Computed values

compound; system; method; remark; result
amorphous InGaZnO₄ cooled from the melt at 270 K/ps; "O atom (bonded to 1 In, 1 Ga and 1 Zn; 2.55 Å from the defect) at interstitial H (charge -1; as H on metal; nearest metals Ga at 1.6 Å, Zn at 2.3 Å, Zn at 2.5 Å, In at 3.1 Å and Ga at 3.1 Å)"; r²SCAN; "such values missed their lab check; a learned potential made the glass; usually not the lowest form at this charge; the sign means little, as η is near 1"; "NQCC C_Q for ¹⁷O -3.71 MHz; quadrupolar asymmetry parameter ηQ 0.93"
amorphous SiO₂ surface with OH at an areal density of 4.1 nm⁻²; "Cl atom (in C3H8ClOSi; bonded to Si; accepting an H bond from O) of the adsorbed product of the step O-Si(nPr)Cl2* + H2O → O-Si(nPr)Cl(OH)* + HCl (earlier: Si(nPr)Cl3 binds at O-H and loses Cl as HCl), coverage = 0.69/nm2"; PBEsol ΔSCF on r²SCAN+rVV10 geometries; "not checked against measurements; one small patch, and a learned potential made the glass; the surface is metastable, as it has a lower form; the product may have lower forms"; core-level Cl 2p3/2 binding-energy shift (relative to Cl bonded to Si in gaseous Si(nPr)Cl3) -0.61 eV